DFT results

orthorhombic Ag<sub>2</sub>CCs<sub>2</sub>Si<sub>3</sub> in Pmm2 by r2SCAN (remark: doubtful: the cell and its end members may not have kept one structure) -> mixing energy relative to CsAgC<sub>2</sub> and CsAgSi<sub>2</sub> in the P42/mmc structure 150.7 meV per atom